Q: What does B3LYP-D4/C-PCM give for the third intermediate in the aqueous cleavage of the Si-N bond of Si(NH2)2(OH)-NH2 (a cluster model of silicon nitride) by HO2⁻ (keeping its O-O bond) (3 further explicit waters, etchant at 1 mol/L, associative path; at this point: adduct)?
A: The length of the Si–N bond to the leaving group is 2.074 Å.

Task: estimate the B3LYP-D4/C-PCM result for the third intermediate in the aqueous cleavage of the Si-N bond of Si(OSiH3)(NH2)2-NHSiH3 (a cluster model of silicon oxynitride) by H2F3⁻ (3 further explicit waters, etchant at 1 mol/L, associative path; at this point: adduct).
Answer: length of the Si–N bond to the leaving group 1.789 Å